Simulation summary

4H-SiC in P63mc, Ru in an interstitial position (Ru_{i}), energetically preferred configuration in each charge state; r2SCAN meta-GGA (remark: not checked against measurements); (2+/+) defect level above the top of the valence band: 1.66 eV; pressure coefficient of the (+2/+1) transition level relative to the valence band maximum: 10 meV/GPa; linear pressure coefficient of E_CBM − ε(+2/+1): -8 meV/GPa
amorphous Al2O3 with 7.2 OH per nm², Co atom (bonded to 7 C) of intact adsorbed CoCp(CO)2, coverage 0.90 per nm²; PBEsol ΔSCF on r2SCAN+rVV10 geometries (remark: not checked against measurements; one small patch, and a learned potential made the glass; the surface is metastable, as it has a lower form; less sure for a transition metal in a compound); core-level Co 2p3/2 binding-energy shift (relative to Co bonded to 7 C in gaseous CoCp(CO)2): 0.07 eV
the gas-phase dissociative electron attachment e⁻ + VO2Br → VOBr + O⁻; CCSD(T)//ωB97X-D3(BJ) (remark: not checked against measurements; some of this molecule's thresholds have a large triples correction); 0 K thermochemical limit for the reaction: 4.39 eV
Gd-substituted Pbca ZrO2 (antipolar orthorhombic), Gd/(all cations) = 18.8%, compensating O vacancy site fraction = 4.69%, fully relaxed, single Zr26Gd6O61 SQS; HSE06 on r2SCAN+rVV10 geometries (remark: not checked against measurements; the antipolar phase is strongly distorted; a more distorted form of the stress-free antipolar phase is lower; 4f levels left out); calculated electronic band gap (counting any defect levels): 4.96 eV
HfSi2 in Cmcm, interstitial Hf (Hf_{i}); r2SCAN + transition-state theory with r2SCAN vibrations (remark: this method missed its lab check on diffusion in compounds; its lowest form is Hf on Si's site plus Si interstitial; a lower path may exist); base-10 logarithm of the b-axis defect diffusivity in cm²/s at 300 °C: -36.9
an adatom of Se on free-standing monolayer 1T-HfSe2; rev-vdW-DF2 (remark: such values missed their lab check); (2+/0) defect level above the top of the valence band: -0.63 eV; (2+/0) defect level below the bottom of the conduction band: 1.20 eV; ε(+2/0) − E_vac: -6.32 eV; (0/2-) defect level above the top of the valence band: 0.87 eV; (0/2-) defect level below the bottom of the conduction band: -0.30 eV; ε(0/-2) − E_vac: -4.83 eV
elementary step cyclo[C(CH3)CH2CH2CH2CHCH]* → cyclo[C(CH3)CH2CH2CHCHCH]* + H* on the Mo(110) surface; harmonic transition-state theory on r2SCAN+rVV10//rev-vdW-DF2 (remark: the same calculation in rev-vdW-DF2 missed its lab check on barriers); log10(kf/s⁻¹) at 200 °C: 11.8; log10(kf/s⁻¹) at 300 °C: 12.1; log10(kf/s⁻¹) at 400 °C: 12.2; log10 of the reverse rate coefficient in s⁻¹ per surface site at 300 °C, for unit coverages of the reacting species: 4.8
an isolated pair of neutral Ti and Pd atoms, lowest electronic state found, relative to the separate atoms; scalar-relativistic MP2 (remark: not checked against measurements); interaction energy ΔE_int at 1.3 Å: 23.20 eV; interaction energy ΔE_int at 1.5 Å: 5.761 eV; interaction energy ΔE_int at 1.6 Å: 1.925 eV; interaction energy ΔE_int at 1.8 Å: -1.462 eV
CH2CHCH2 overlayer on Pt(111), slab area 1.29 × 10⁻¹⁴ cm² per cell; RPBE//rev-vdW-DF2 (remark: a forced packing, past saturation); adlayer formation energy per adsorbate at 7.0/nm², with gaseous CH4 and H2 as reference states: 4.42 eV
1L-HfS2 on polar 1L-Ga2S3 (α-In2Se3 type), 1×1 on 1×1 cells, the polar layer strained to fit; r2SCAN+rVV10 (remark: not checked against measurements); biaxial strain of the α-In2Se3-type Ga2S3 layer: 0.96 %; magnitude of the electrostatic potential step across a lone α-In2Se3-type Ga2S3 layer on this lattice: 1.568 V; in-plane strain εxx = εyy of the HfS2 layer: 0.00 %
Er-substituted wurtzite GaN (33.3% cation-site substitution), unstressed single-domain crystal, disorder represented by a single Ga32Er16N48 quasirandom cell; DFT-LDA (remark: the same calculation in r2SCAN+rVV10 missed its lab check); piezoelectric strain constant d33: 16.5 pm/V; piezoelectric strain constant d31: -7.0 pm/V; piezoelectric strain constant d15: -5.2 pm/V; film piezoelectric modulus d33,f under substrate clamping, along c: 8.53 pm/V
Al in Fm-3m, Cd on Al's site at the intrinsic stacking fault on (111); PBEsol on rescaled r2SCAN geometries (VASP) (remark: not checked against measurements); segregation energy at the site closest to the fault plane (negative = bound): -0.020 eV
atomic Cl adsorbed on GaN(0001), with three Cl for every four top Ga atoms, coverage 0.95 per nm², reacted: on 1 Ga, Cl came loose from the slab, and in the surface 4 Ga-Cl bonds opened and 1 Ga-Cl bond formed; ωB97M-V//r2SCAN+rVV10 (remark: not checked against measurements; the slab has an unscreened polarization field; other products may be lower); reactive adsorption energy from the gas (negative if exothermic): -0.34 eV
zinc-blende BP, Ta substitutional on B (TaB), charge q = 0, 2S = 2, n_def = 1×10²⁰ cm⁻³; PBEsol (partly with r2SCAN force constants) + T-matrix and Boltzmann transport (remark: the same calculation in r2SCAN missed its lab check; leaves out scattering by the defect's spin or reorientation; from a small supercell, whose images affect the defect strongly); lattice thermal conductivity at 300 K with a boundary scattering length of 20 nm: 23.6 W/(m·K); lattice thermal conductivity at 300 K with a boundary scattering length of 100 nm: 47.6 W/(m·K); lattice thermal conductivity at 300 K with a boundary scattering length of 1000 nm: 71.1 W/(m·K)
amorphous InGaZnO4 of low density (4.75 g/cm³), Ga atom (bonded to 4 O; 2.59 Å from the defect) at interstitial H (charge -1; as a hydroxyl; nearest metals Ga at 2.6 Å, In at 2.9 Å, In at 3.0 Å, Ga at 3.8 Å and Zn at 3.8 Å); r2SCAN meta-GGA (remark: such values missed their lab check; a learned potential made the glass; metals trap two of the electrons, and in HSE06 such forms are almost never as stable as charge +1); ⁷¹Ga C_Q: 6.6 MHz; asymmetry parameter of the nuclear quadrupole interaction: 0.72
β-Si3N4(0001) (6.0 NH2/nm², 6.0 NH/nm²), Cl atom (bonded to Zr; accepting an H bond from N; one of 3 alike) of intact adsorbed ZrCl4, adsorption density 0.67 nm⁻²; HSE06 ΔSCF on r2SCAN+rVV10 geometries (remark: not checked against measurements); Cl 2p3/2 binding energy shift relative to Cl bonded to Zr in gas-phase ZrCl4: -2.59 eV
Ru; r2SCAN + Boltzmann transport; electron mean free path in the a direction at 295 K, as the ρλ product over the electron-phonon resistivity: 7.34 nm; electron mean free path in the c direction at 295 K, as the ρλ product over the electron-phonon resistivity: 7.04 nm; current-weighted electron mean free path along the a axis at 295 K: 8.98 nm; current-weighted electron MFP along c at 295 K: 8.51 nm
amorphous In-Ga-Zn oxide (In:Ga:Zn = 3:1:2), O atom (bonded to 2 In and 2 Zn; 2.58 Å from the defect) at an O vacancy holding one H (charge +1; as H on metal; the missing O was bonded to 3 In and 1 Ga; nearest metals In at 2.0 Å, In at 2.2 Å, In at 2.3 Å, Ga at 2.8 Å and Zn at 3.2 Å); LAK on r2SCAN geometries (remark: such values missed their lab check; a learned potential made the glass); nuclear quadrupole coupling constant C_Q of ¹⁷O: -1.63 MHz
amorphous Al2O3 capacitor with TiN(001) electrodes, O atom (bonded to 3 Al at 1.76 to 1.92 Å; 4.1 Å into the amorphous Al2O3 from the electrode's outer plane) in a stack; LAK ΔSCF on r2SCAN geometries (remark: atoms' shifts narrowly missed their lab check; one small model of the interface; the stack has a lower, rebuilt form; the shift's zero is unsure by a few tenths of an eV); ΔBE(O 1s) vs. the mean in amorphous Al2O3 at 3–5.5 Å from the metal: -0.49 eV
amorphous indium zinc oxide with an atomic In:Zn ratio of 1:1, O atom (bonded to 2 In and 1 Zn; 2.66 Å from the defect) at interstitial H (charge -1; as a hydroxyl; nearest metals In at 2.6 Å, In at 2.6 Å, Zn at 2.7 Å, In at 2.7 Å and Zn at 2.7 Å); r2SCAN meta-GGA (remark: not checked against measurements; a learned potential made the glass; the structure isn't a minimum in HSE06; it may ionize in a larger cell; metals trap two of the electrons, and in HSE06 such forms are almost never as stable as charge +1; includes a lasting rearrangement of the glass; without the cell's charged background, about 0.2 eV higher per unit of positive charge; with the core hole its sign may differ); initial-state contribution to the O 1s binding energy shift from the average over O atoms in the defect-free film: -0.21 eV; initial-state oxygen 1s core-electron binding energy minus that of the same atom without the defect: -0.12 eV
SiH4/hexagonal La2O3(0001) (clean), intact molecule, surface coverage 0.83 nm^-2; rev-vdW-DF2//r2SCAN+rVV10 (remark: not checked against measurements); E_slab+ads − E_slab − E_ads,free: -0.35 eV
an As dangling bond (backed by two Ga and one Al) near the interface of Al2O3 on As-terminated GaAs(001), 1.0 Å into the GaAs from interface 2, the lower As-terminated (001) face of GaAs against Al2O3, total charge +1, reaction: among the atoms of As-H + H in a bond of the channel, a step that breaks As-Al and As-H and forms As-H and Ga-As; HSE06 + transition-state theory with a kT/h prefactor (remark: one path at one site in one model; a more direct path may be much lower; not checked against measurements); order of magnitude, log10(k/s⁻¹), of the forward rate with zero-point vibrational energy correction at 125 °C: 5.4; order of magnitude, log10(k/s⁻¹), of the forward rate with zero-point vibrational energy correction at 400 °C: 8.7; log10(k_rev/s⁻¹) with zero-point energy correction at 125 °C: -7.4; log10(k_rev/s⁻¹) with zero-point energy correction at 400 °C: 1.1
α-cristobalite SiO2(101) with OSiMe3 and OH coverages of 2.4 and 2.4 nm⁻², C atom (in C4F6; bonded to 2 F and C) of reacted hexafluorobutadiene (turned into C5H3F6 (with CH3 from the slab, on Si)), adsorption density 0.61 nm⁻²; r2SCAN+rVV10 (remark: one of several forms of this termination; other products may be lower); shortest C-F bond distance: 1.31 angstrom; largest bond length d(C–F): 1.32 angstrom; bond distance R(C–C): 1.33 angstrom; height above the topmost non-hydrogen atom of the adsorbate-free surface: 0.2 angstrom
free-standing α-PbO2-type (Pbcn) TiO2(001) slab with 7 cation layers, clean slab, indexed to a 4.5 × 5.5 × 4.9 Å bulk cell; r2SCAN+rVV10 (remark: the same calculation in HSE06 missed its lab check; the k-mesh can miss a band edge); bulk-referenced ionization potential (average of the two surfaces): 7.42 eV